{"formula": "InGa3Te4", "sg": "P3m1", "case": "+2% uniaxial strain along [1-100], other dimensions held", "xc": "HSE06@PBE", "theoretical minimum vertical band gap [eV]": 0.618}
{"formula": "β-Si₃N₄", "sg": "P6₃/m", "case": "uniaxial strain ∥ [11̄00]: -2.4%", "experimental value": "unstrained Si3N4 (γ, spinel, Fd-3m): band gap = 5.05 eV (direct)", "xc": "HSE06@PBE", "theoretical minimum vertical band gap [eV]": 5.969}